Q: What does DFT-PBEsol give for monoclinic Cr1 Fe1 Si2 (space group P2_1) (+3% uniaxial strain along [100])?
A: The N(E) within ~0.2 eV of EF is 0.957 states/eV per atom, the spin polarisation in the vicinity of the Fermi level is 1.38 %, the highest spin magnetic moment among all atomic sites is 0.081 Bohr magnetons, the strain-induced change in total energy is 8.164 meV atom⁻¹ and the longitudinal stress in uniaxial tension (+) or compression (−) is 7.224 GPa.

Q: What does DFT (LDA) give for SiSn (space group Cm)?
A: The N(E) within ~0.2 eV of EF is 0.062 states/eV per atom.

Q: What does DFT (LDA) give for tetragonal La2 Ni1 S6 Si1 (space group P4/mmm)?
A: The N(E) within ~0.2 eV of EF is 0.361 states/eV per atom.

Task: estimate the DFT-PBEsol result for cubic tungsten (W) (space group Im-3m).
Answer: N(E) within ~0.2 eV of EF 0.457 states/eV per atom and Fermi-surface average of vF 7.890 10⁵ m/s

Q: What does DFT-r2SCAN give for orthorhombic Co1 Fe1 Ni1 Pd1 (space group Pmmm)?
A: The N(E) within ~0.2 eV of EF is 0.450 states/eV per atom, the Fermi-surface average of vF is 4.928 10⁵ m/s, the spin polarisation in the vicinity of the Fermi level is -37.58 % and the highest spin magnetic moment among all atomic sites is 3.117 Bohr magnetons.

Task: estimate the DFT-PBEsol result for WReS4 (space group P-6m2).
Answer: N(E) within ~0.2 eV of EF 0.621 states/eV per atom and highest spin magnetic moment among all atomic sites 0.003 Bohr magnetons

Q: What does DFT (LDA) give for trigonal Ga2 N1 P1 (space group P3m1) (-3% biaxial strain in the (0001) plane)?
A: The N(E) within ~0.2 eV of EF is 0.098 states/eV per atom.

Q: What does DFT-PBE give for L12 ScPt3 (space group Pm-3m)?
A: The N(E) within ~0.2 eV of EF is 0.674 states/eV per atom and the Fermi-surface average of vF is 3.952 10⁵ m/s.

Q: What does DFT-PBEsol give for tetragonal tungsten mononitride (WN) (space group I4/mmm) (+2.4% biaxial strain in the (001) plane)?
A: The N(E) within ~0.2 eV of EF is 0.530 states/eV per atom.

Q: What does DFT-r2SCAN give for GaAl3P4 (space group Pmm2)?
A: The N(E) within ~0.2 eV of EF is 0.117 states/eV per atom.

Q: What does DFT-r2SCAN give for cubic Au1 Ir1 (space group Pm-3m)?
A: The N(E) within ~0.2 eV of EF is 0.874 states/eV per atom, the spin polarisation in the vicinity of the Fermi level is -7.89 % and the highest spin magnetic moment among all atomic sites is 0.928 Bohr magnetons.

Task: estimate the SCAN result for orthorhombic ordered Hf0.5Zr0.5N (space group Pmmn) (+2% biaxial strain in the (001) plane) (remark: doubtful).
Answer: N(E) within ~0.2 eV of EF 0.275 states/eV per atom

Q: What does DFT-PBEsol give for trigonal C3 Hf2 Zr1 (space group P-3m1)?
A: The N(E) within ~0.2 eV of EF is 0.145 states/eV per atom.

Q: What does DFT-PBEsol give for cubic tellurium (Te) (space group Pm-3m) (+4.5% shear strain between [110] and [001]) (remark: doubtful: the differences between the cells may be largely numerical noise or rounding)?
A: The N(E) within ~0.2 eV of EF is 0.578 states/eV per atom.

Q: What does vdW-DF2 give for monoclinic Hf2 Se3 Te3 Zr1 (space group Cm) (-1% uniaxial strain along [010])?
A: The N(E) within ~0.2 eV of EF is 0.188 states/eV per atom.

Task: estimate the MS2 result for CsV2P2 (space group I4/mmm).
Answer: N(E) within ~0.2 eV of EF 0.856 states/eV per atom